| Formula | Case | Functional | HSE06 fluorine donor ionization energy [eV] | EA − E_VBM of the defect (HSE06) [eV] | HSE06 depth of the defect's deepest level from the nearer band edge [eV] |
|---|---|---|---|---|---|
| cubic yttrium oxide | F on the O site | the study of a defect in HSE06 (with r2SCAN's lattice and size correction) | 0.59 | 5.64 | 0.59 |